{"formula": "RbSbP2S6", "sg": "P21", "xc": "r2SCAN+rVV10", "magnitude of the Sb quadrupole coupling constant [MHz]": 192, "highest ν_NQR(Sb) [MHz]": 57.2}